Simulation summary

| formula | space group | system | theory | remark | result |
|---|---|---|---|---|---|
| monoclinic SbOCl2Br | C2/m | - | PET-OMAD-S+D3(BJ) (machine-learned potential) | - | min. optical phonon freq. at Γ (imag. as negative) 42.79 1/cm |
| Sc2SiS | R-3m | - | r2SCAN | - | volume per atom 19.3 A^3/atom |
| rhombohedral Zn3CdMgSe5 | R3m | - | PBEsol | - | calculated min. direct gap 0.929 eV |
| cubic AlZnMg | F-43m | - | HSE06 | - | elastic constant C44 36.14 GPa; Poisson's ratio (Voigt–Reuss–Hill average) 0.255; longitudinal acoustic velocity (polycrystalline average) 5.489 km s⁻¹; polycrystalline transverse sound velocity 3.146 km s⁻¹; θD^el 385.4 K |
| monoclinic Cd2Si2PSb2As | C2 | - | MACE-MPA-0 (machine-learned potential) | - | volume per atom 26.9 A^3/atom |
| orthorhombic TaNbAsBi | Pmm2 | - | vdW-DF3-opt1 | - | volume per atom 20.0 A^3/atom |
| tetragonal Cd3MgTe4 | I-42m | - | PET-OMAD-S (machine-learned potential) | - | formation energy -0.49 eV atom⁻¹ |
| tetragonal Cu2SiO4 | I-42d | (001) in-plane biaxial strain of +0.8% | PBEsol | - | density of states within about 0.4 eV of the Fermi energy 0.857 states/eV per atom; spin polarization P close to the Fermi level -24.13 %; highest spin moment of any atom 0.337 μB |
| tetragonal Ag8Pd | I4/mmm | - | GFN1-xTB (tight binding) | without LO-TO splitting | maximum zone-center phonon frequency (no LO-TO splitting) 151 1/cm |
| tetragonal ZnCaSr | P4/nmm | - | mBEEF | - | density of states within about 0.2 eV of the Fermi energy 1.000 states/eV per atom |
| trigonal Ga2PAs | P3m1 | strained +3.38% in shear between [11-20] and [1-100] | PBEsol | - | min. optical phonon freq. at Γ (imag. as negative) 39.74 1/cm |
| tetragonal Pt2RhRu | P4/mmm | - | BEEF-vdW | - | density of states within about 0.2 eV of the Fermi energy 1.703 states/eV per atom; Fermi-surface average of vF 3.227 10⁵ m/s; GH 117.4 GPa; Hill Young's modulus EH 303.2 GPa; elastic constant C11 366.4 GPa; elastic constant C12 171.0 GPa |
| trigonal Ga2PdPt3Y2 | P3m1 | - | PET-OMAD-S (machine-learned potential) | - | volume per atom 18.3 A^3/atom |
| orthorhombic Zn6Au2CuNb3 | Cmmm | -3.6% [010] uniaxial strain | vdW-DF-cx | - | volume per atom 15.1 A^3/atom |
| orthorhombic Ti4Cu2SbP5 | Fmm2 | - | r2SCAN | - | formation energy -0.59 eV atom⁻¹ |
| LaAl | Pm-3m | - | GAM | - | volume per atom 25.7 A^3/atom |